DFT results

When the Gd-Ga-Sn compound GdGaSn2 in Cmcm, orthorhombic is calculated with r²SCAN, the net magnetic moment μ is 0.00 μB per atom.